LDA gives CrPbCs2Cl6 [Fm-3m] (without spin polarization) (remark: doubtful: it includes the strain energy of another functional's geometry) an E − E(FM start) of 1667 meV per Cr atom.
SOGGA predicts that BaCrF6 [R-3m] (spins alternating (10-10) planes) (remark: doubtful: it includes the strain energy of another functional's geometry) has an E − E(FM start) of 23.35 meV per Cr atom.
revTPSS predicts that Cr2Sr2O5 [Pmmm] (without spin polarization) (remark: doubtful: it includes the strain energy of another functional's geometry) has an E − E(FM start) of 467.8 meV per Cr atom.
revTPSS gives Cs2LiCrH6 [P-3m1] (spins alternating (10-10) planes) (remark: doubtful: it includes the strain energy of another functional's geometry) an E − E(FM start) of -3.57 meV per Cr atom.